First-principles data

Within LDA, HfTi2S6 (P-31m) is found to have an E_f of -1.66 eV per atom.